DFT results

| formula | space group | expt. | functional | result |
|---|---|---|---|---|
| La₂Pd₆P₃ | P6̄2m | - | DFT (r2SCAN) | ρ 8.39 g cm⁻³; E_hull (compound itself excluded from the hull) 25 meV per atom; cohesive energy of the solid 4.88 eV atom⁻¹; total density of states (TDOS) at EF 0.37 per eV per atom |
| B2 SrO | - | SrO (Fm-3m): cohesive energy = 1002 kJ/mol (heats of formation); SrO (rock-salt, Fm-3m): density = 5.1 g/cm³ | DFT (r2SCAN) | ρ 5.76 g cm⁻³; E_hull (compound itself excluded from the hull) 381 meV per atom; cohesive energy of the solid 4.91 eV atom⁻¹ |
| SrSbF₅ | Pbcm | - | DFT (r2SCAN) | ρ 4.67 g cm⁻³; E_hull (compound itself excluded from the hull) -32 meV per atom; cohesive energy of the solid 4.52 eV atom⁻¹ |
| TlGe₃SbTe₅ | Cm | - | r2SCAN+rVV10 | ρ 6.61 g cm⁻³; E_hull (compound itself excluded from the hull) 41 meV per atom; cohesive energy of the solid 3.08 eV atom⁻¹ |
| AgZn₁₆Si₁₅O₄₈ | P1 | - | DFT (r2SCAN) | ρ 4.39 g cm⁻³; E_hull (compound itself excluded from the hull) 68 meV per atom; cohesive energy of the solid 5.22 eV atom⁻¹ |
| Sr₂Pd₁₀H | Cmm2 | - | DFT (r2SCAN) | ρ 9.08 g cm⁻³; E_hull (compound itself excluded from the hull) 2 meV per atom; cohesive energy of the solid 3.98 eV atom⁻¹; total density of states (TDOS) at EF 0.89 per eV per atom |
| Sm₃Pd₇Ga₄ | C2/m | - | DFT (r2SCAN) | ρ 9.62 g cm⁻³; E_hull (compound itself excluded from the hull) 6 meV per atom; total density of states (TDOS) at EF 0.40 per eV per atom |
| Mg₂GeSiP₄ | I4̄ | - | DFT (r2SCAN) | ρ 2.64 g cm⁻³; E_hull (compound itself excluded from the hull) 1 meV per atom; cohesive energy of the solid 3.65 eV atom⁻¹ |
| orthorhombic Y₃Ge₅ | - | - | DFT (PBEsol) | ρ 6.29 g cm⁻³; E_hull (compound itself excluded from the hull) -13 meV per atom; total density of states (TDOS) at EF 0.37 per eV per atom |
| Fe2Co3Ga | P-3m1 | - | DFT (PBEsol) | ρ 8.90 g cm⁻³; E_hull (compound itself excluded from the hull) 1 meV per atom; total density of states (TDOS) at EF 0.35 per eV per atom |
| InSn2Te3 | P-3m1 | - | r2SCAN+rVV10 | ρ 6.59 g cm⁻³; E_hull (compound itself excluded from the hull) 28 meV per atom; cohesive energy of the solid 3.16 eV atom⁻¹; total density of states (TDOS) at EF 0.34 per eV per atom |
| Hf₅Te | C2/m | - | DFT (r2SCAN) | ρ 12.79 g cm⁻³; E_hull (compound itself excluded from the hull) 161 meV per atom; cohesive energy of the solid 5.81 eV atom⁻¹; total density of states (TDOS) at EF 1.07 per eV per atom |